Computed values

Q: What does DFT-r2SCAN give for Ti$_2$Cr$_4$Si$_3$C$_3$ [C2/c, monoclinic]?
A: The magnetic moment is 0.00 μ_B/atom.